Computed values

tetragonal MoCo3 [#139], neutral Mo vacancy, 32-atom cell, Mo-rich | SOGGA (remark: doubtful: it includes the strain energy of another functional's geometry) | E_f 3.65 eV
tetragonal ordered W0.5Mo1.5N [#115], neutral Mo on the W site, 24-atom cell, from the pure elements | PBEsol (remark: doubtful: the cell isn't fully relaxed) | E_f -0.27 eV
monoclinic In3Ga3AlSb7 [#8], neutral In self-interstitial, 42-atom cell, from the pure elements | r2SCAN+D3(BJ) (remark: doubtful) | E_f 1.83 eV
rhombohedral AlBN2 [#160], neutral B on the Al site, 64-atom cell, from the pure elements | LDA (remark: doubtful: it includes the strain energy of another functional's geometry) | E_f 0.17 eV